| Compound | Symmetry | System | Functional | Remark | Result |
|---|---|---|---|---|---|
| WNb<sub>2</sub>C<sub>3</sub> | No. 164 | biaxially strained by -1% in the (0001) plane | DFT (r2SCAN) | - | density of electronic states g(E) within roughly 0.2 eV on either side of the Fermi level 0.402 states/eV per atom |
| cubic cesium lead bromide | - | +1.5% biaxial strain in (001), no Poisson relaxation | GW (G0W0 from PBE) | - | calculated direct band gap 2.316 eV |
| PtNi<sub>3</sub> | No. 12 | without spin polarization | DFT (PBE) | - | calculated electronic band gap 0.00 eV |
| Bi<sub>2</sub>RuFeO<sub>6</sub> | No. 146 | biaxially strained by +1.2% in the (0001) plane | DFT (PBE) | not the ground state | strain component in the direction normal to (0001) -1.774 % |
| Mn<sub>6</sub>IrPtN<sub>2</sub> | No. 123 | - | DFT (PBE) | doubtful | V/N 11.9 Å³/atom |
| VB<sub>2</sub>C<sub>2</sub> | No. 55 | - | DFT (PBE) | - | formation enthalpy -0.07 eV/atom |
| WSiO<sub>4</sub> | No. 216 | at p = 1.5 GPa | DFT (PBE) | - | V/N 22.2 Å³/atom |
| Sc<sub>3</sub>YIn<sub>2</sub>Ga<sub>3</sub>N<sub>9</sub> | No. 157 | - | MACE-MPA-0 (machine-learned potential) | - | formation enthalpy -0.79 eV/atom |
| ReMoS<sub>4</sub> | No. 160 | - | PBE+D3(BJ) | - | calculated electronic band gap 0.00 eV |
| In<sub>5</sub>PAs<sub>4</sub> | No. 8 | - | PET-OMat-S+D3(BJ) (machine-learned potential) | - | B<sub>0</sub> 56 GPa |
| Nb<sub>2</sub>AsP | No. 7 | +1.5% [010] uniaxial strain | DFT (PBE) | - | E<sub>strain</sub> 3.693 meV/atom; axial stress under uniaxial loading (tensile positive) 4.828 GPa |
| Li4Ag2ZnGe | R3m | - | SevenNet-0 (machine-learned potential) | - | lowest q = 0 optical phonon frequency ν<sub>opt</sub> (minus sign if imaginary) 51.64 1/cm |